* SnGe₁₀Si in #156, Si_Sn⁰, 48-atom cell: DFT-r2SCAN mean outward shift of the defect site's first shell of neighbours -0.164 Å, largest shift of a host atom 0.200 Å
* Ir₈BaP₄ (110) surface in #87, 7.3 Å film: r2SCAN+SOC density of states within about 0.2 eV of the Fermi level 0.422 states/eV per atom
* Ni₄Co₄Mn (100) surface in #139, 11.1 Å film: HSE12 (remark: doubtful) work function 3.8 eV
* RuWV₄ in #65: TM (remark: doubtful: it includes the strain energy of another functional's geometry) formation energy -0.2 eV/atom
* Ga₅N₂As₂Sb (112̄0) surface in #160, 5.6 Å film: WC electron affinity 4.4 eV
* AuRh₂Mg₈ (001) surface in #12, 6.2 Å film: DFT-PBEsol density of states within about 0.2 eV of the Fermi level 0.494 states/eV per atom
* Co₄Fe₅ (100) surface in #139, 8.4 Å film: DFT-PBEsol work function 4.2 eV
* In₅CuY in #123, Cu_In⁰ (12-fold site), 28-atom cell: DFT-HSE06 density of states within about 0.4 eV of the Fermi level 0.370 states/eV per atom
* Ni₂Co₃Fe₂, (100) film, about 8 Å thick (on the ordered crystal's own axes), with Ru for the outermost Fe: HSEsol magnetic moment 1.8 μB/atom
* Al₂Zr₃Hf in #164: DFT (LDA) volume 19 Å³/atom
* CaP₄ (010) surface in #14, 10.3 Å film: DFT-r2SCAN electron affinity 3.7 eV
* MgZrZn2 in Fm-3m, (110) surface, 6.9 Å film: DFT-HSE06 calculated band gap 0.0 eV